Computed values

Calculations on ordered Zn0.5Cd0.5O (space group P4/mmm) (ε_biax = +3.6% in the (100) plane, all other strains zero) with MACE-MPA-0 (machine-learned potential) yield an E_strained − E_unstrained of 29.09 meV per atom and a mean in-plane stress σ∥ (positive = tensile) of 9.805 GPa.
Calculations on berlinite (aluminum orthophosphate) ([11-20] axis strained uniaxially by +3%) with CHGNet 0.3.0 (machine-learned potential) yield an E_strained − E_unstrained of 1.914 meV per atom and a σ (uniaxial, tension positive) of 1.591 GPa.
Calculations on antiperovskite ZnCNi3 (ε_biax = +3% in the (001) plane, all other strains zero) with MACE-MPA-0 (machine-learned potential) yield an E_strained − E_unstrained of 23.33 meV per atom and a mean in-plane stress σ∥ (positive = tensile) of 10.90 GPa.
With r²SCAN, we obtain for ordered Sc0.5In0.5N (space group R-3m) (+3% (11-20) biaxial strain) an E_strained − E_unstrained of 27.40 meV per atom and a mean in-plane stress σ∥ (positive = tensile) of 11.69 GPa.
Calculations on CuZn (space group R-3m) (+1.5% biaxial strain in the (0001) plane) with PBE (remark: doubtful) yield an E_strained − E_unstrained of 4.181 meV per atom.
Calculations on PbCa2BaO (space group P4/mmm) (+1% (100) biaxial strain) with PBE yield an E_strained − E_unstrained of 1.095 meV per atom and a mean in-plane stress σ∥ (positive = tensile) of 0.712 GPa.
With PBEsol, we obtain for NiFe3Li4O8 (space group R-3m) (ε_biax = -3.6% in the (0001) plane, all other strains zero) (remark: doubtful) an E_strained − E_unstrained of 28.48 meV per atom.
With WC, we obtain for wurtzite lithium fluoride (+2% (11-20) biaxial strain) an E_strained − E_unstrained of 1.348 meV per atom and a mean in-plane stress σ∥ (positive = tensile) of 1.365 GPa.
Calculations on MgZn2O3 (space group Cm) (+2% uniaxial strain along [010]) with rigid-ion Morse (force field) yield an E_strained − E_unstrained of 1.299 meV per atom and a σ (uniaxial, tension positive) of 1.750 GPa.
With MACE-MPA-0 (machine-learned potential), we obtain for TiY3O6 (space group P-62m) (+2.25% (0001) biaxial strain) an E_strained − E_unstrained of 6.490 meV per atom and a mean in-plane stress σ∥ (positive = tensile) of 2.521 GPa.
Calculations on GaInSeTe (space group R3m) (+1.2% (0001) biaxial strain) with PBE+D3(BJ) yield an E_strained − E_unstrained of 1.933 meV per atom and a mean in-plane stress σ∥ (positive = tensile) of 0.903 GPa.
Calculations on ZrWMo2S8 (space group Pmm2) (-2% uniaxial strain along [100]) with PBE+D3(BJ) yield an E_strained − E_unstrained of 4.660 meV per atom and a σ (uniaxial, tension positive) of -4.087 GPa.